When orthorhombic ScWOs in Imma is calculated with r2SCAN, the total magnetic moment per atom is 0.00 μ_B/atom.